DFT results

MoO2Cl2 adsorbed on GaN(10-10), with one F on each top Ga and one H on each top N (coverage 1.01 per nm², intact) was studied in r2SCAN+rVV10 (remark: at best metastable, as a reacted form is lower in r2SCAN+rVV10), where its shortest bond from adsorbate Mo to surface F equals 2.37 Å, its shortest hydrogen bond (N-H···Cl, from the surface's H to the acceptor) equals 2.45 Å, its largest change in Mo-Cl bond length on adsorption equals 0.113 Å and its largest change in Mo-O bond length on adsorption equals -0.006 Å.